First-principles data

Formula, Space group, Case, Theory, Remark, Energy of formation [eV]
silver copper sulfide (AgCuS), Cmcm, "neutral silver vacancy defect, 24-atom cell, from the pure elements", HSE06, doubtful: it includes the strain energy of another functional's geometry, 0.41